Computed values

Task: estimate the HSE06 result for NiRu₂W (space group I4/mmm).
Answer: formation energy 0.09 eV/atom

Task: estimate the PET-OMat-S (machine-learned potential) result for InCoSi (space group P2₁/m) (+2% (010) biaxial strain) (remark: without LO-TO splitting).
Answer: highest zone-center phonon 384 cm-1